We ran ωB97M-V//r2SCAN+rVV10 on Hf(NO3)4 adsorbed on amorphous SiO2 film surface with an areal OH density of 4.1/nm² (1.45 nm² periodic slab model) (remark: not checked against measurements; one patch of a glass that a learned potential made; the slab has a lower form) and found that its adsorption energy of the intact molecule, negative when bound is -1.60 eV. When dimethylbis(methylcyclopentadienyl)hafnium adsorbed on a full inhibitor layer of aniline (bound by aniline → C6H6N* + ½ H2; 2.0 per nm²), less one molecule per cell, on bare tungsten(110) (1.48 nm² periodic slab model) is calculated with rev-vdW-DF2//r2SCAN+rVV10 (remark: not checked against measurements), the adsorption energy of the intact molecule, negative when bound is -0.97 eV. When MoCl5 adsorbed on a full inhibitor layer of CF3COOH (bound by CF3COOH + NH2* → C2O2F3* + NH3; 3.4 per nm²), less one molecule per cell, on amorphous Si3N4 with 4.3 NH2 and 4.3 NH per nm² (1.16 nm² cell) is calculated with r2SCAN+rVV10 (remark: not checked against measurements; one patch of a glass that a learned potential made; the slab has a lower form), the adsorption energy of the intact molecule, negative when bound is -1.12 eV. When tetrakis(tert-butoxo)hafnium adsorbed on a full inhibitor layer of ethanol (bound by EtOH → C2H5O* + ½ H2; 5.7 per nm²), less one molecule per cell, on bare ruthenium(0001) (1.57 nm² periodic slab model) is calculated with rev-vdW-DF2//r2SCAN+rVV10 (remark: not checked against measurements), the adsorption energy of the intact molecule, negative when bound is -0.75 eV. When Mo(CO)6 adsorbed on a full inhibitor layer of aniline (bound by aniline + OH* → C6H6N* + H2O; 4.5 per nm²), less one molecule per cell, on amorphous Al2O3 film surface with an areal OH density of 7.2/nm² (1.11 nm² periodic slab model) is calculated with HSE06-D3(BJ)//r2SCAN+rVV10 (remark: not checked against measurements; one patch of a glass that a learned potential made; the slab has a lower form), the adsorption energy of the intact molecule, negative when bound is -0.57 eV.